Simulation summary

r²SCAN predicts that Si_Ga at the Ga core of the vacancy-type Frank partial dislocation in As1 Ga1 in F-43m ((111) stacking fault bounded by a 1/3⟨111⟩ partial running along ⟨110⟩, minimum-energy core found, linear defect density 1 per 16.0 Å) has a distance from Si to its nearest atom (in the bulk, charge +1) of 2.40 Å and a Löwdin charge of Si (in the bulk, charge +1) of 0.38 e.
r²SCAN gives substitutional Si on the Ga site at the P-core 90° Shockley partial in Ga1 P1 in F-43m (Burgers vector 1/6⟨112⟩, line along ⟨110⟩, glide plane (111), core structure: glide set, with the double-period reconstruction, one defect per 15.4 Å of line) a distance from Si to its nearest atom (in the bulk, charge +1) of 2.29 Å and a Löwdin charge of Si (in the bulk, charge +1) of 0.47 e.
r²SCAN predicts that substitutional Si on the As site at the Al-core 90° Shockley partial in Al1 As1 in F-43m (Burgers vector 1/6⟨112⟩, line along ⟨110⟩, glide plane (111), core structure: glide set, with the double-period reconstruction, one defect per 16.1 Å of line) has a distance from Si to its nearest atom (at the core, charge +1) of 2.40 Å, a Löwdin charge of Si (at the core, charge +1) of -0.32 e, a distance of its best site from the core's centre (charge +1) of 0.3 Å and an excess Voronoi volume of its best site in the clean core (charge +1) of 2.1 %.